DFT results

Crystal  Space group  Functional  Remark  Energy of mixing from MgZnSe2 and MgZnTe2 in the R3m structure [meV/atom]
ordered Mg0.5Zn0.5Te0.25Se0.75  R3m  GGA-PBEsol  doubtful: the cell and its end members may not have kept one structure  42.27